Al₂CaS₄ [R-3m] was studied in vdW-DF3-opt2, where its bulk modulus B0 equals 41 GPa.
Within PET-OMat-S (machine-learned potential), AgHf₄N₂Sn [P-6m2] is found to have a bulk modulus B0 of 145 GPa.
MgZrCd [P4/nmm] was studied in PBEsol, where its bulk modulus B0 equals 67 GPa.
LaIr3Rh2 [P6/mmm] was studied in PBEsol, where its bulk modulus B0 equals 229 GPa.
CoInIrLu [F-43m] was studied in PBEsol, where its bulk modulus B0 equals 160 GPa.
Within HSE06, InSnBi [F-43m] is found to have a bulk modulus B0 of 37 GPa.
Within MACE-MPA-0 (machine-learned potential), CHf₂Se [R3m] is found to have a bulk modulus B0 of 170 GPa.
Cd₂HgSSe₂ [P3m1] was studied in PET-MAD-S 1.6 (machine-learned potential), where its bulk modulus B0 equals 51 GPa.
CuTe₄Zn₃ [P-43m] was studied in r2SCAN, where its bulk modulus B0 equals 52 GPa.
Ge2P3N [P21] was studied in PET-OMAD-S (machine-learned potential), where its bulk modulus B0 equals 66 GPa.
Within PBEsol, ordered BaSn₀.₅Ge₀.₅ [Amm2] is found to have a bulk modulus B0 of 32 GPa.
Within HSE12s, Au₂BaIn₂ [I4/mmm] is found to have a bulk modulus B0 of 54 GPa.
AlCuNbRu [F-43m] was studied in r2SCAN, where its bulk modulus B0 equals 202 GPa.
Within rVV10, MnNiO₆Pd [P312] is found to have a bulk modulus B0 of 75 GPa.
Ga₃Pd₂Sr [P6/mmm] was studied in PBEsol, where its bulk modulus B0 equals 96 GPa.
Within HSE06, Lu₂O₆TiZn [R-3] is found to have a bulk modulus B0 of 135 GPa.